- orthorhombic Ga2TaSbO8 [Cmmm], 600 K: r2SCAN meta-GGA 50% thermal conductivity accumulation frequency at 100 nm grain size 119 cm^-1, 90% thermal conductivity accumulation frequency at 100 nm grain size 308 cm^-1
- triclinic cesium lithium titanium oxide (Cs2Li2TiO4) [P-1], 300 K: r2SCAN meta-GGA 50% thermal conductivity accumulation frequency at 100 nm grain size 36 cm^-1, 90% thermal conductivity accumulation frequency at 100 nm grain size 290 cm^-1